Sc2PCl2 (P-3m1, #164) / phonons alone in r2SCAN, at 300 K / mean free path of electrons at 300 K in r2SCAN 9.6 nm
LiSc3O4 (I4/mmm, #139) / DFT (r2SCAN) / density 4.13 g/cm³ / energy above competing phases 32 meV/atom / cohesive energy 6.33 eV/atom / states at Fermi level 0.28 per eV per atom
trigonal Y2O2S / the Bethe-Salpeter equation (on r2SCAN's bands) / total oscillator strength of the first bright exciton 0.19 per nm³ / best-polarised oscillator strength of the first bright exciton 0.3 per nm³ / binding energy of the lowest singlet exciton by the Bethe-Salpeter equation 0.326 eV / separation of the first bright exciton from the lowest singlet 0.000 meV
NaLi2Sb (I-4m2, #119) / DFT (r2SCAN) / net moment 0.00 μB per atom
Li4AuN (Pmma, #51) / DFT (r2SCAN) / volume 14.0 Å³ per atom
HfAl4C4 (P-3m1) / DFT (r2SCAN) / net moment 0.00 μB per atom
Ca3Ag3Sb2P (P-62m, #189) / PBEsol, at 300 K with vibrations / volume at 300 K with vibrations by PBEsol 22.79 Å³ per atom
Li2Fe3NiSi2 (P-4m2), no spin / DFT (r2SCAN) / calculated band gap 0.00 eV